Within PBEsol, with HSE06's band energies, Na2PtH4 (I4/mmm) is found to have a hole mobility in the basal plane, where the crystal is tetragonal, trigonal or hexagonal of 1 cm²/(V s) and an acoustic phonons' share of the holes' resistance, to the nearest 5% of 0.0 %.